* Y2Si3 [Imm2]: r2SCAN-L ΔHf -0.62 eV per atom
* AlTi2ZrB [P4/mmm]: r2SCAN+SOC atomic volume 16.9 Å^3/atom
* FeGaLa6O2 [Fm-3m]: DFT-PBEsol (remark: not the ground state; doubtful: the cell and its end members may not have kept one structure) mixing energy relative to La3GaO and La3FeO in the Pm-3m structure 8.785 meV/atom
* InAuTi [F-43m]: PET-OMAD-S (machine-learned potential) Voigt–Reuss–Hill shear modulus 52.08 GPa, Hill-averaged Young's modulus 136.6 GPa, elastic constant C11 170.9 GPa, elastic constant C12 95.39 GPa, elastic constant C44 64.60 GPa, Poisson's ratio from the Hill-averaged bulk and shear moduli 0.311
* CrCu3Te2Se2 [Cmm2]: WC density of electronic states g(E) within roughly 0.4 eV on either side of the Fermi level 0.383 states/eV per atom, spin polarisation in the vicinity of the Fermi level 74.46 %, highest spin magnetic moment among all atomic sites 1.393 Bohr magnetons
* NiTaSi [P-6m2]: DFT-PBEsol atomic volume 13.3 Å^3/atom
* Cu5Ag [P4/mmm]: LDA (VWN) density of electronic states g(E) within roughly 0.2 eV on either side of the Fermi level 0.298 states/eV per atom
* Li2CsF3 [I4/mmm]: DFT-HSE06 theoretical E_gap 9.35 eV
* CSi3 [P3m1]: DFT-PBEsol lowest Γ-point phonon frequency excluding acoustic modes (imaginary reported as negative) 66.90 cm-1
* PtKO6I [P312], under biaxial strain of -0.75% in the (11-20) plane: DFT-r2SCAN static dielectric constant ε0 6.8
* Ag2AuCu5 [Cmmm]: PET-MAD-S 1.6 (machine-learned potential) transverse acoustic velocity vT in polycrystalline form 1.923 km s⁻¹, elastic Debye temperature θD 268.4 K
* CuO [P42/mmc], at the lattice parameters of AgO: DFT-PBEsol density of electronic states g(E) within roughly 0.2 eV on either side of the Fermi level 0.616 states/eV per atom, average Fermi velocity 2.780 10⁵ m/s